Simulation summary

1. splitting of surface-bound MoCl3 into surface-bound MoCl2 and one chlorine adatom on the (001) face of beta-Mo2N terminated by molybdenum and nitrogen: r²SCAN+rVV10//rev-vdW-DF2 (remark: this method puts whole depositions too far uphill) ΔrE for separately adsorbed species -0.35 eV
2. self-trapped holes (a peroxide at charge +2) in amorphous In-Ga-Zn oxide (In:Ga:Zn = 1:4:1), on atoms within a few Å of an O site at the top of the valence band, originally bonded to Ga at 1.90 Å, Zn at 1.91 Å, Zn at 1.98 Å, Fermi level at the conduction band minimum, against the perfect film: DFT (r2SCAN) (remark: a learned potential made the glass; not checked against measurements, and a related check on crystals missed; a single hole may be bound too weakly; one site in one model; includes a lasting rearrangement of the glass; the holes would rather be in the valence band) defect formation energy, q = +1 2.10 eV